With r²SCAN+rVV10, we obtain for the band of the scissor of NH2 bonded to Ga (the 4th highest in wavenumber of 4 such; 3 modes per cell) on GaN(0001), with NH2 on three in four of the top Ga atoms and NH3 on the rest (1.0 nm² cell) (remark: the slab has an unscreened polarization field) a harmonic vibrational frequency (intensity-weighted average) of 1520 cm-1 and a harmonic band position after H → D exchange of 1120 cm-1.
Calculations on the band of the skeletal bend at Hf bonded to seven O (mixed with the Hf-O stretch of O bonded to C and Hf; antisymmetric Hf-O stretch of O bonded to C and two Hf; one mode per cell) at the reacting site after the step O-H* + Hf(OMe)4 → O-Hf(OMe)3* + MeOH on HfO₂(1̄11) (monoclinic, hydroxylated, terminal OH 2.3/nm², bridging OH 2.3/nm²) (simulation cell of 1.3 nm²) with r²SCAN+rVV10 (remark: such values missed their lab check in r2SCAN+rVV10; the product may have lower forms; less sure, as it couples to atoms that were held) yield a vibrational frequency in the harmonic approximation of 469 cm-1 and a harmonic band position after H → D exchange of 452 cm-1.
Calculations on the band of the torsion of CH3 bonded to N (one mode per cell) at the reacting site after the step Hf(NEtMe)4 → Hf(NEtMe)3* + NEtMe* on bare Si(100), with buckled dimers (p(2×2)) (1.2 nm² cell) with rev-vdW-DF2 (remark: the product may have lower forms) yield a vibrational frequency in the harmonic approximation of 318 cm-1.
With r²SCAN+rVV10, we obtain for the band of the O-H stretch of hydrogen-bonded OH bonded to Si (the higher in wavenumber of 2 such; one mode per cell) at the reacting site after the step O-SiH2I* + H2O → O-SiH2(OH)* + HI (earlier: SiH2I2 binds at O-H and loses I as HI) on α-cristobalite SiO₂(101) surface with 4.9 single silanol groups per nm² (simulation cell of 1.6 nm²) (remark: such values missed their lab check in r2SCAN+rVV10; the product may have lower forms) a vibrational frequency in the harmonic approximation of 3611 cm-1 and a harmonic band position after H → D exchange of 2629 cm-1.
Calculations on C in an interstitial position (Cᵢ) in monoclinic zirconia [P2₁/c] (charge +2, C1 symmetry, local vibrational mode: the 3rd highest of 3) with r²SCAN (remark: its lab check passed, but had no case like this; may lie within the host's longitudinal optical band) yield a vibrational frequency in the harmonic approximation of 839 cm-1 and a vibrational frequency in the harmonic approximation with the defect's C labelled as ¹³C rather than ¹²C of 836 cm-1.
With PBEsol at r²SCAN's lattice, we obtain for the N–Ge complex (NO–GeY) in cubic yttrium oxide (charge +4, C1 symmetry, local vibrational mode: the 2nd highest of 4 found about its light atoms, an asymmetric O-N-O stretch) (remark: its lab check passed, but had no case like this) a vibrational frequency in the harmonic approximation of 690 cm-1.
With r²SCAN, we obtain for the Zr–C complex (ZrAl–CO) in corundum (alumina) (charge -1, C1 symmetry, local vibrational mode: the 2nd highest of 2) (remark: its lab check passed, but had no case like this; may lie within the host's longitudinal optical band) a vibrational frequency in the harmonic approximation of 917 cm-1 and a vibrational frequency in the harmonic approximation with the defect's C labelled as ¹³C rather than ¹²C of 897 cm-1.
With PBEsol, we obtain for the band of the bend of OH bonded to Ga (the lower in wavenumber of 2 such; one mode per cell) on a-InGaZnO₄ surface at a coverage of 6.9 OH/nm² (simulation cell of 1.2 nm²) (remark: such values missed their lab check in r2SCAN+rVV10; one small patch, and a learned potential made the glass) a vibrational frequency in the harmonic approximation of 814 cm-1.
Calculations on gaseous GeF2Cl (name: chlorodifluorogermyl radical) with ωB97X-D3(BJ) yield a harmonic vibrational frequency of mode 1 of 6 (ascending order) of 162 cm-1, a harmonic vibrational frequency of mode 2 of 6 (ascending order) of 203 cm-1, a harmonic vibrational frequency of mode 3 of 6 (ascending order) of 244 cm-1, a harmonic vibrational frequency of mode 4 of 6 (ascending order) of 435 cm-1, a harmonic vibrational frequency of mode 5 of 6 (ascending order) of 709 cm-1 and a harmonic vibrational frequency of mode 6 of 6 (ascending order) of 720 cm-1.
Calculations on gaseous Ru(OH)⁺ (quintet, cation of: hydroxoruthenium) with ωB97X-D3(BJ) yield a harmonic vibrational frequency of mode 1 of 3 (ascending order) of 404 cm-1, a harmonic vibrational frequency of mode 2 of 3 (ascending order) of 751 cm-1 and a harmonic vibrational frequency of mode 3 of 3 (ascending order) of 3813 cm-1.
With r²SCAN, we obtain for P on S's site next to interstitial H in 2H-MoS2 [P63/mmc] (2H polytype, at the measured lattice, charge 0, C3v symmetry, local vibrational mode: the 2nd highest of 2, a bend or wag of H across its bond to P, 2-fold degenerate) a vibrational frequency in the harmonic approximation of 590 cm-1 and a wavenumber ν̃ in the harmonic approximation from the smaller displacement set of the XC functional comparison of 592 cm-1.
With rev-vdW-DF2, we obtain for the band of the Si-H stretch of SiH3 bonded to C (the higher in wavenumber of 2 such; one mode per cell) at the reacting site after the step SiH4(g) → SiH3* + H* (at two bonded surface atoms (bare Si and bare C)) on otherwise H-terminated 4H-SiC(112̄0) (simulation cell of 1.1 nm²) (remark: the product may have lower forms) a vibrational frequency in the harmonic approximation of 2202 cm-1.
With ωB97X-D3(BJ), we obtain for gaseous OsH2⁺ (quartet, cation of: osmium dihydride) a harmonic vibrational frequency of mode 1 of 3 (ascending order) of 684 cm-1, a harmonic vibrational frequency of mode 2 of 3 (ascending order) of 2214 cm-1 and a harmonic vibrational frequency of mode 3 of 3 (ascending order) of 2281 cm-1.
Calculations on the band of the rock of NH2 bonded to Al (2 modes per cell) at the reacting site before the step N-H* + SiMe3(NMe2) → N-SiMe3* + HNMe2 on AlN(10-10), with one NH2 on each top Al and one H on each top N (0.9 nm² cell) with rev-vdW-DF2 (remark: less sure, as it couples to atoms that were held) yield a harmonic vibrational frequency (intensity-weighted average) of 729 cm-1.
With r²SCAN+rVV10, we obtain for the band of the C-H stretch of CH3 bonded to N (the highest in wavenumber of 5 such; one mode per cell) at the reacting site after the step Hf(NMe2)4 → Hf(NMe2)3* + NMe2* on pristine Ru(0001) slab (simulation cell of 1.0 nm²) (remark: such values missed their lab check in r2SCAN+rVV10; the product may have lower forms) a vibrational frequency in the harmonic approximation of 3104 cm-1, an anharmonic frequency (Morse estimate) of 2973 cm-1 and a harmonic band position after H → D exchange of 2292 cm-1.
Calculations on gaseous NClBr2⁻ (doublet, anion of: dibromochloroamine) with ωB97X-D3(BJ) yield a harmonic vibrational frequency of mode 1 of 6 (ascending order) of 68 cm-1, a harmonic vibrational frequency of mode 2 of 6 (ascending order) of 92 cm-1, a harmonic vibrational frequency of mode 3 of 6 (ascending order) of 192 cm-1, a harmonic vibrational frequency of mode 4 of 6 (ascending order) of 256 cm-1, a harmonic vibrational frequency of mode 5 of 6 (ascending order) of 582 cm-1 and a harmonic vibrational frequency of mode 6 of 6 (ascending order) of 690 cm-1.
Calculations on the band of the twist of NH2 bonded to two Si (mixed with the Mo-N stretch of N bonded to Mo and Si; the higher in wavenumber of 2 such; one mode per cell) at the reacting site after the step N-MoF5* + NH3 → N-MoF4(NH2)* + HF (earlier: MoF6 binds at N-H and loses F as HF; one surface proton had also moved) on β-Si₃N₄(0001) covered with NH₂ (6.0 nm⁻²) and NH (6.0 nm⁻²) (simulation cell of 1.5 nm²) with PBEsol (remark: such values missed their lab check in r2SCAN+rVV10; the product may have lower forms) yield a vibrational frequency in the harmonic approximation of 1111 cm-1.
With PBEsol, we obtain for the band of the symmetric Hf-Cl stretch of Cl bonded to Hf (mixed with the motion of the slab's own bonds; one mode per cell) at the reacting site after the step O-H* + HfCl4 → O-HfCl3* + HCl on hydroxylated MgO(111), with 13.1 bridging OH per nm² (simulation cell of 0.9 nm²) (remark: such values missed their lab check in r2SCAN+rVV10; the product may have lower forms; less sure, as it couples to atoms that were held) a vibrational frequency in the harmonic approximation of 313 cm-1.
With r²SCAN+rVV10, we obtain for the band of the Si-O stretch of OH bonded to Si (mixed with the motion of the slab's own bonds; bend of OH bonded to Si; the higher in wavenumber of 2 such; one mode per cell) on Si0.5Ge0.5(100), with OH on each dimer's Si and H on its Ge, on alternate sides of the row (simulation cell of 1.2 nm²) (remark: one random arrangement of the alloy) a vibrational frequency in the harmonic approximation of 882 cm-1.
Calculations on gaseous MoI2⁺ (quartet, cation of: molybdenum diiodide) with ωB97X-D3(BJ) yield a harmonic vibrational frequency of mode 1 of 3 (ascending order) of 42 cm-1, a harmonic vibrational frequency of mode 2 of 3 (ascending order) of 256 cm-1 and a harmonic vibrational frequency of mode 3 of 3 (ascending order) of 327 cm-1.
Calculations on gaseous Ir(O)H2 (name: dihydridooxoiridium) with ωB97X-D3(BJ) yield a harmonic vibrational frequency of mode 1 of 6 (ascending order) of 455 cm-1, a harmonic vibrational frequency of mode 2 of 6 (ascending order) of 541 cm-1, a harmonic vibrational frequency of mode 3 of 6 (ascending order) of 763 cm-1, a harmonic vibrational frequency of mode 4 of 6 (ascending order) of 1013 cm-1, a harmonic vibrational frequency of mode 5 of 6 (ascending order) of 2308 cm-1 and a harmonic vibrational frequency of mode 6 of 6 (ascending order) of 2325 cm-1.
Calculations on gaseous TiHCl⁻ (quartet, anion of: chlorohydridotitanium) with ωB97X-D3(BJ) (remark: a ground state's spin is unsure) yield a harmonic vibrational frequency of mode 1 of 3 (ascending order) of 173 cm-1, a harmonic vibrational frequency of mode 2 of 3 (ascending order) of 314 cm-1 and a harmonic vibrational frequency of mode 3 of 3 (ascending order) of 1274 cm-1.
With HSE06 at r²SCAN's lattice, we obtain for the H–vacancy complex (Hᵢ–V_O) in bixbyite indium oxide [Ia3̄] (charge +1, C1 symmetry, local vibrational mode: the 3rd highest of 3) (remark: the H fills the vacancy; may lie within the host's longitudinal optical band) a vibrational frequency in the harmonic approximation of 649 cm-1.
With r²SCAN, we obtain for O in an interstitial position (Oᵢ) in germanium-I (at the measured lattice, charge 0, C1 but nearly C2 symmetry, local vibrational mode: the highest of 2, an asymmetric Ge-O-Ge stretch) a vibrational frequency in the harmonic approximation of 852 cm-1, a harmonic mode frequency ω (64-site supercell, Brillouin zone sampled at one point) of 847 cm-1 and a harmonic wavenumber after ¹⁶O → ¹⁸O isotopic substitution of the defect's oxygen of 807 cm-1.
With rev-vdW-DF2, we obtain for the band of the Hf-Cl stretch of Cl bonded to Hf (one mode per cell) at the reacting site after the step HfCl4 → HfCl3* + Cl* on pristine Mo(110) slab (simulation cell of 1.1 nm²) (remark: such values missed their lab check in r2SCAN+rVV10; the product may have lower forms) a vibrational frequency in the harmonic approximation of 355 cm-1.
With PBEsol at r²SCAN's lattice, we obtain for the H–Ta complex (Hᵢ–Ta_Hf) in HZO [Pc] (polar orthorhombic phase, Hf and Zr in alternate (001) planes, charge 0, C1 symmetry, local vibrational mode: the 3rd highest of 3) a vibrational frequency in the harmonic approximation of 1119 cm-1.
With ωB97X-D3(BJ), we obtain for gaseous TaI2⁻ (triplet, anion of: tantalum diiodide) (remark: a ground state's spin is unsure) a harmonic vibrational frequency of mode 1 of 4 (ascending order) of 34 cm-1, a harmonic vibrational frequency of mode 2 of 4 (ascending order) of 37 cm-1, a harmonic vibrational frequency of mode 3 of 4 (ascending order) of 149 cm-1 and a harmonic vibrational frequency of mode 4 of 4 (ascending order) of 212 cm-1.
With ωB97X-D3(BJ), we obtain for gaseous SiFI2⁻ (singlet, anion of: fluorodiiodosilyl radical) a harmonic vibrational frequency of mode 1 of 6 (ascending order) of 68 cm-1, a harmonic vibrational frequency of mode 2 of 6 (ascending order) of 156 cm-1, a harmonic vibrational frequency of mode 3 of 6 (ascending order) of 182 cm-1, a harmonic vibrational frequency of mode 4 of 6 (ascending order) of 297 cm-1, a harmonic vibrational frequency of mode 5 of 6 (ascending order) of 327 cm-1 and a harmonic vibrational frequency of mode 6 of 6 (ascending order) of 758 cm-1.